First-principles data

* Mo4HgPb (space group C2/m, no. 12), under 12 GPa pressure: SevenNet-l3i5 (machine-learned potential) volume per atom 17 Å3/atom
* Ti2W5 (space group Fmmm): PBEsol volume per atom 16 Å3/atom
* GeSi2 (space group P3m1): GFN1-xTB (tight binding) volume per atom 23 Å3/atom
* Hf2Zr2C3N (space group R-3m), -0.8% biaxial strain in the (10-10) plane: PET-OMat-S (machine-learned potential) volume per atom 12 Å3/atom